Computed values

[r2SCAN] cubic ZrN (space group Fm-3m), under (001)[100] shear, all other stress components relaxed: distance between the Zr-N neighbours that the load stretches most (at 33.2% shear strain) = 2.601 Å, distance between the Zr-N neighbours that the load stretches most (at 35% shear strain) = 2.653 Å
[r2SCAN + T-matrix and Boltzmann transport] rhombohedral ZnInGaO4 (space group R3m), Zn-site Ta (Ta(Zn)), ordered model, q = +3, n_def = 1×10²⁰ cm⁻³, without phonon-carrier scattering (remark: this method missed its lab check on dopants that give free carriers; the real, disordered material conducts heat much less well): mean phonon-defect scattering rate from the mass change alone (1.5 THz) = 3.6 ns⁻¹
[PBEsol on r2SCAN geometries] cubic CoSi2 (space group Fm-3m), Si-site vanadium, chemical potentials bounded by the elemental phases or spontaneous vacancy formation, competing compounds not considered (remark: not checked against measurements): solution energy (Co-rich, V from bulk V) = -0.55 eV, solution energy (Si-rich, V from bulk V) = 0.32 eV
[r2SCAN (VASP)] cubic Ag (space group Fm-3m), indium on a silver site at a coherent twin boundary (CTB) on (111) (remark: not checked against measurements): segregation energy (on the site nearest the fault plane, negative if bound) = -0.018 eV
[DD-PBE0 on HSE06 geometries] HfZrO4 (space group Pc), Hf-site Rh (Rh(Hf)), polar orthorhombic phase, Hf and Zr in alternate (001) planes, charge -2, spin 1/2, about C1 symmetry, nucleus: Hf with 7 O at 2.07 to 2.24 Å, 3.55 Å from the atom with the most spin: net spin on the atom (in its Voronoi cell) = 0.000 electrons
[PBEsol ΔSCF on r2SCAN+rVV10 geometries] bare C54-TiSi2(001), surface Si atom (bonded to 2 Si and 3 Ti, and to O of the adsorbate; 0.1 Å below the adsorbate-free surface's top heavy atom) beside reacted W(CO)6 (split into C6O5W (on Si and Ti) and O (on Si and Ti)), coverage 0.64 per nm² (remark: its lab check passed, but had no case like this; the thin slab distorts; the surface is metastable, as it has a lower form; other products may be lower): core-level Si 2p3/2 binding energy (from the Fermi level, calibrated to one measured line) = 99.96 eV, core-level Si 2p3/2 binding-energy shift (relative to the substrate's own line) = 0.80 eV
[PBEsol on rescaled r2SCAN geometries] Cu (space group Fm-3m), cleavage through a sheet of interstitial He in the (100) plane, 3.92 He per nm² or 1 per 4 primitive cells of the plane, neutral cell, cut between atomic planes 1.79 Å apart (remark: not checked against measurements): change in the relaxed work of separation per He atom (its segregation energy from the crystal to the new surface, negative if it embrittles) = -4.23 eV, relative change in the relaxed work of separation (from the pure crystal's) = -73.3 %, relaxed work of separation (both faces together) = 0.971 J/m²
[HSE06] alpha-quartz SiO2, pair made of Si-site As and O-site S (As(Si)–S(O)), charge 0, spin 1/2, about C1 symmetry, nucleus: O with 2 Si at 1.62 Å, 2.94 Å from the atom with the most spin: isotropic ¹⁷O hyperfine coupling a = -6.00 MHz, axial ¹⁷O hyperfine coupling b (A∥ = a + 2b) = -1.57 MHz, quadrupole coupling eQVzz/h of ¹⁷O = -5.65 MHz, field-gradient asymmetry η = 0.19, net spin on the atom (in its Voronoi cell) = 0.013 electrons, net s spin on the atom (in its PAW sphere) = 0.001 electrons
[r2SCAN] tetragonal Ru2Al3 (space group I4/mmm), bound B–vacancy pair, with the vacancy on the Ru site,, B coordination: 4 Ru + 1 Al, one Al atom shifted from Al site to Ru site: vibrational energy ħω of B in the fixed host (lowest of three modes) = 62 meV, vibrational energy ħω of B in the fixed host (middle of three modes) = 64 meV, vibrational energy ħω of B in the fixed host (highest of three modes) = 64 meV
[rev-vdW-DF2] zinc-blende ZnS(110), with one H2S for each top Zn, a third of them split into SH and H, band of the S-H stretch of weakly hydrogen-bonded SH2 bonded to Zn (the higher in wavenumber of 2 such; one mode per cell) at the reacting site before the step S-H* + MoO2Cl2 → S-MoO2Cl* + HCl, 1.2 nm² cell: mean length of the stretching bonds = 1.380 Å
[r2SCAN+rVV10] amorphous HfO2 (6.7 F nm⁻²), ligand transfer F* + GaCl3 → Cl* + GaFCl2, which hands Cl to a top Hf atom (originally bonded to 5 F and 1 O), A = 1.19 nm² per surface cell (remark: this method missed its lab check on barriers; a higher saddle may lie on the way; a lower path may exist; one patch of a glass that a learned potential made; the barrier may be largely the molecule's release from another site; the surface is metastable, as it has a lower form): activation barrier (from the adsorbed state) = 0.67 eV, transition-state energy (relative to the separated reactants) = -0.97 eV, reverse barrier (from the adsorbed products) = 0.22 eV
[HSE06 ΔSCF] amorphous Al2O3 on amorphous InGaZnO4, Al atom (bonded to 4 O at 1.75 to 1.82 Å; 1.3 Å from the defect's centre; 0.1 Å into the amorphous InGaZnO4 from the interface) at an O vacancy with added 2 Cl (charge 0; 0.9 Å into the amorphous InGaZnO4 from the interface) in a stack (remark: atoms' shifts narrowly missed their lab check; one small model of the interface; includes a wider rearrangement of the stack; the frozen core made Al's shifts 12% off in test molecules; the band offset between the layers probably has the wrong sign): core-level Al 2p binding-energy shift (relative to the mean line inside the amorphous Al2O3 without the defect) = -0.08 eV